3C-SiC, Ir replacing Si (Ir_Si), 3C structure, spin-1/2 center with net charge 0 and roughly Cs symmetry by PBEsol on HSE06 geometries (remark: probably depends on the cell's size) → total spin-up minus spin-down population of the C atoms 0.35 electrons, total spin-up minus spin-down population of the Ir atoms 0.11 electrons, total spin-up minus spin-down population of the Si atoms 0.54 electrons